Simulation summary

HSE12 run on Co3RhPd (Cmmm, No. 65) (remark: doubtful: the cell isn't fully relaxed) finished: density of states N(E) averaged over approximately EF ± 0.4 eV = 0.270 states/eV per atom, spin polarization P close to the Fermi level = -23.29 %, largest local spin magnetic moment μ_spin = 2.456 Bohr magnetons